[GGA-PBE] ScTlSe₂ (space group R3̄m, #166), -2.4% uniaxial strain along [0001] (remark: without LO-TO splitting): highest Γ-point phonon frequency = 253 cm^-1
[GGA-PBE] Ti₃MoCN (space group Imm2, #44), +1.5% uniaxial strain along [010]: V/N = 13.1 Å³/atom
[GGA-PBE] CdZnO₂ (space group P3m1, #156): a = 3.443 Å, c-axis length = 5.702 Å, calculated density = 5.951 g cm⁻³, mean NN distance = 2.050 Å, minimum first-shell coordination distance d_min of O = 1.969 Å, maximum first-shell bond length around oxygen = 2.234 Å
[r²SCAN] CaGa₂Se₄ (space group I4̄, #82): directionally averaged hole effective mass (harmonic mean) = 1.083 mₑ
[MACE-MPA-0+D3(BJ) (machine-learned potential)] Hf2ZrSSe5 (space group P3m1) (remark: without LO-TO splitting): highest Γ-point phonon frequency = 303 cm^-1
[LDA] L10 PtMn (remark: not the ground state; doubtful: it relaxed to a cell whose proportions differ from the given one's by over 8%): net spin moment = 0.98 μ_B/atom
[GGA-PBEsol] WSnC₂ (space group P3m1, #156): N(E) within ~0.2 eV of E_F = 0.256 states/eV per atom, mean magnitude of the group velocity on the Fermi surface = 5.177 10⁵ m/s
[GGA-PBEsol] MoAl₅ (space group R3̄c, #167): N(E) within ~0.4 eV of E_F = 0.249 states/eV per atom
[MS2] TiWAl₂ (space group Cmmm, #65): V/N = 15.4 Å³/atom
[GGA-PBE] NbP (space group I41md), +2.25% biaxial strain in the (001) plane, other dimensions held: frequency of the lowest Γ-point optical mode (negative values denote imaginary frequencies) = 158.5 cm^-1
[GGA-PBEsol] BaCa₂F₆ (space group P3̄m1, #164): V/N = 15.2 Å³/atom
[PET-OMat-S (machine-learned potential)] Nb₂CS₂, two-dimensional (2D) nanosheet, +3% uniaxial strain along a shortest lattice vector: energy relative to the unstrained structure = 9.180 meV atom⁻¹, uniaxial stress as force per unit width (positive for tension) = 5.129 N/m